When La5Sn3Cl (P63/mcm) is calculated with DFT-r2SCAN, the net magnetization is 0.082 T and the spin polarization at EF is 88 %.